| Formula | System | Functional | Remark | Apparent activation energy relative to the gas-phase reactant [eV] |
|---|---|---|---|---|
| SiH₃Cl* → SiH₃* + Cl* elementary reaction on Si-terminated CoSi₂ ((111) facet) with 4.0 cyclopentadienyl groups per nm² preadsorbed | slab cell with a surface area of 1.49 nm² | RPBE//rev-vdW-DF2 | the layer has a lower arrangement that the search missed; a structure isn't fully relaxed; a lower path, on which other bonds change too, may exist; the barrier may be too low, as DFT didn't follow the whole path | 2.29 |